DFT results

formula, symmetry, system, method, volume [Å³ per atom]
ordered Si0.5Ge0.25Sn0.25, "Cm, #8", -1% biaxial strain parallel to (001), GFN1-xTB (tight binding), 24.3